Formula & Space group & Case & Theory & Remark & Result \\
\hline
ordered Ga$_{0.5}$Al$_{0.5}$Sb & P3m1 & +1.5% [11$\bar{2}$0] uniaxial strain & DFT-PBEsol & - & E$_{strain}$ 1.535 meV/atom; uniaxial stress (tension positive) 1.164 GPa \\
4H-SiC & - & +1.6% (11$\bar{2}$0) biaxial strain, out-of-plane dimension fixed & PET-OMAD-S (machine-learned potential) & - & E$_{strain}$ 8.846 meV/atom; mean in-plane stress σ$_{∥}$ (positive = tensile) 8.312 GPa \\
Li2MnF5 & C2/c & +1% uniaxial strain along [010] & CHGNet 0.3.0 (machine-learned potential) & not the ground state & E$_{strain}$ 0.208 meV/atom; uniaxial stress (tension positive) 0.572 GPa \\
L12 MnNi$_{3}$ & - & +1% (111) biaxial strain, out-of-plane dimension fixed & DFT-PBE & doubtful: it includes the strain energy of another functional's geometry & E$_{strain}$ -10.51 meV/atom \\
cubic BN & - & +3% (111) biaxial strain, out-of-plane dimension fixed & DFT-PBEsol & - & E$_{strain}$ 32.55 meV/atom; mean in-plane stress σ$_{∥}$ (positive = tensile) 27.91 GPa \\
bcc Fe & Im$\bar{3}$m & -1% isotropic strain within the (001) plane & EAM (force field) & - & E$_{strain}$ 1.518 meV/atom; mean in-plane stress σ$_{∥}$ (positive = tensile) -2.048 GPa \\
MoWS4 & - & sheet, +1.5% biaxial strain in its plane & PET-MAD-S 1.6+D3(BJ) (machine-learned potential) & - & E$_{strain}$ 7.574 meV/atom; avg. in-plane σ$_{2D}$ (tension > 0) 2.698 N/m \\
ordered In$_{1.5}$Ga$_{0.5}$O$_{3}$ & R3 & +2.4% (11$\bar{2}$0) biaxial strain, out-of-plane dimension fixed & PET-MAD-S 1.6 (machine-learned potential) & - & E$_{strain}$ 15.63 meV/atom; mean in-plane stress σ$_{∥}$ (positive = tensile) 8.388 GPa \\